First-principles data

We ran GW (G0W0 from r²SCAN) on Ba2Te2SeS (P1) (-2.4% biaxial strain in the (001) plane) and found that its calculated band-gap energy is 1.7 eV.
When La3AlO (lanthanum aluminum oxide) (Pm-3m) (+2.25% shear strain between [110] and [001]) is calculated with sX-LDA, the calculated band-gap energy is 0.0 eV.